[PW91] gallium telluride (GaTe), sheet (remark: doubtful): directional harmonic mean hole mass ⟨1/mh*⟩⁻¹ = 2.219 m0
[GGA-PBE] PbSrHf2O6 (Fm-3m) (remark: doubtful): directional harmonic mean hole mass ⟨1/mh*⟩⁻¹ = 1.428 m0
[GGA-PBEsol] monoclinic WO3 (P21/c), +2% biaxial strain in the (001) plane (remark: doubtful): directional harmonic mean hole mass ⟨1/mh*⟩⁻¹ = 1.821 m0
[r²SCAN] SrCaHfSnO6 (F-43m) (remark: doubtful): directional harmonic mean hole mass ⟨1/mh*⟩⁻¹ = 1.200 m0
[GGA-PBEsol] CaCd2ZnO4 (P1) (remark: doubtful): directional harmonic mean hole mass ⟨1/mh*⟩⁻¹ = 0.530 m0
[GGA-PBE] ordered Sc0.75In0.25N (R-3m), (0001)-plane biaxial strain: +1.6%, cell clamped out of plane: directional harmonic mean hole mass ⟨1/mh*⟩⁻¹ = 0.546 m0, average in-plane stress (tensile positive) = 7.198 GPa
[GGA-PBEsol] W2MoO9 (Cmmm) (remark: doubtful: the gap is so narrow that the bands may be inverted): directional harmonic mean hole mass ⟨1/mh*⟩⁻¹ = 1.847 m0
[vdW-DF-C09] ruthenium tetroxide (RuO4) (C2/c), P = 4 GPa (remark: doubtful): directional harmonic mean hole mass ⟨1/mh*⟩⁻¹ = 1.578 m0
[GGA-PBE] B4SbP3 (P-43m), biaxial ε∥ = +1%, (110) plane: directional harmonic mean hole mass ⟨1/mh*⟩⁻¹ = 0.293 m0, total energy per atom referenced to zero strain = 2.839 meV/atom, average in-plane stress (tensile positive) = 3.476 GPa
[PBEsol+D3(BJ)] NaBaF3 (Pm-3m): directional harmonic mean hole mass ⟨1/mh*⟩⁻¹ = 1.979 m0
[GGA-PBE] tantalum pentoxide (Ta2O5) (Pbam), biaxial ε∥ = -1.2%, (010) plane (remark: doubtful): directional harmonic mean hole mass ⟨1/mh*⟩⁻¹ = 4.523 m0
[GGA-PBEsol] Ga6AlP2As5 (R3m), [0001] axis strained uniaxially by +2%: directional harmonic mean hole mass ⟨1/mh*⟩⁻¹ = 0.125 m0, total energy per atom referenced to zero strain = 3.545 meV/atom, σ_uniaxial (tensile > 0) = 2.698 GPa
[TPSS] ordered Mg0.5Zn0.5WO4 (P2) (remark: doubtful): directional harmonic mean hole mass ⟨1/mh*⟩⁻¹ = 2.260 m0
[r²SCAN] MgZrTiO5 (Amm2), shear strain of +1.5% between the [100] and [010] directions: directional harmonic mean hole mass ⟨1/mh*⟩⁻¹ = 3.153 m0, total energy per atom referenced to zero strain = 0.722 meV/atom, τ_shear = 1.245 GPa
[DFT-LDA] scandium nitride (ScN) (P63/mmc), shear strain of +1.12% between the [0001] and [1-100] directions (remark: doubtful: the gap is so narrow that the bands may be inverted): directional harmonic mean hole mass ⟨1/mh*⟩⁻¹ = 0.326 m0
[rev-vdW-DF2] SnZnO2 (P4/nmm): directional harmonic mean hole mass ⟨1/mh*⟩⁻¹ = 0.685 m0
[DFT-LDA] ScSb3Se3Te3 (Cm) (remark: doubtful): directional harmonic mean hole mass ⟨1/mh*⟩⁻¹ = 0.255 m0
[rev-vdW-DF2] MgSnO2 (P4mm) (remark: doubtful): directional harmonic mean hole mass ⟨1/mh*⟩⁻¹ = 2.647 m0
[GGA-PBE] ordered AlP0.5As0.5 (P-4m2): directional harmonic mean hole mass ⟨1/mh*⟩⁻¹ = 0.290 m0, Hill-averaged shear modulus GH = 44.46 GPa, Hill-averaged Young's modulus = 111.1 GPa, C11 = 141.5 GPa, C12 = 27.18 GPa
[GGA-PBEsol] Al4P3N (P-43m): directional harmonic mean hole mass ⟨1/mh*⟩⁻¹ = 0.397 m0, Hill-averaged shear modulus GH = 54.70 GPa, Hill-averaged Young's modulus = 139.7 GPa, C11 = 154.4 GPa, C12 = 79.03 GPa
[GGA-PBEsol] ordered Mg0.5Cd0.5Ca4Se5 (P3m1): directional harmonic mean hole mass ⟨1/mh*⟩⁻¹ = 0.348 m0
[PBE+D3(BJ)] ordered W0.75Mo0.25S1.75Se0.25 (P3m1), -1.5% axial strain along [1-100] at fixed cross-section: directional harmonic mean hole mass ⟨1/mh*⟩⁻¹ = 0.888 m0, total energy per atom referenced to zero strain = 3.251 meV/atom, σ_uniaxial (tensile > 0) = -3.812 GPa
[GFN1-xTB (tight binding)] Y3Si6N11 (P4bm), (001)-plane biaxial strain: +3%, cell clamped out of plane (remark: doubtful): directional harmonic mean hole mass ⟨1/mh*⟩⁻¹ = 4.301 m0
[DFT-LDA] ScGe2SbTe5 (P3m1), biaxial ε∥ = -1.5%, (0001) plane: directional harmonic mean hole mass ⟨1/mh*⟩⁻¹ = 0.125 m0
[GGA-PBE] Li4CaB2O6 (Pnnm), biaxial ε∥ = +3%, (100) plane (remark: doubtful): directional harmonic mean hole mass ⟨1/mh*⟩⁻¹ = 3.917 m0
[DFT-LDA] ordered Hf0.75Zr0.25O2 (Pmm2) (remark: doubtful): directional harmonic mean hole mass ⟨1/mh*⟩⁻¹ = 1.164 m0
[DFT-LDA] rock salt lithium fluoride, [001] axis strained uniaxially by -0.8% (remark: doubtful): directional harmonic mean hole mass ⟨1/mh*⟩⁻¹ = 2.353 m0
[DFT-LDA] cinnabar (mercury sulfide), biaxial ε∥ = -3%, (0001) plane: directional harmonic mean hole mass ⟨1/mh*⟩⁻¹ = 0.545 m0, total energy per atom referenced to zero strain = 8.104 meV/atom, average in-plane stress (tensile positive) = -1.918 GPa
[GGA-PBE] ordered LiCd0.5Zn0.5P (R3m): directional harmonic mean hole mass ⟨1/mh*⟩⁻¹ = 0.194 m0
[GFN1-xTB (tight binding)] ordered W0.5Mo0.5S0.25Se1.75 (Pm) (remark: doubtful: it relaxed to a cell whose proportions differ from the given one's by over 8%): directional harmonic mean hole mass ⟨1/mh*⟩⁻¹ = 0.675 m0
[SCAN] ordered In0.5Ga0.5S0.25Se0.75 (P3m1), (0001)-plane biaxial strain: +2%, cell clamped out of plane: directional harmonic mean hole mass ⟨1/mh*⟩⁻¹ = 0.417 m0
[vdW-DF-cx] Ga3NSe3 (P-62m), P = 3 GPa: directional harmonic mean hole mass ⟨1/mh*⟩⁻¹ = 0.916 m0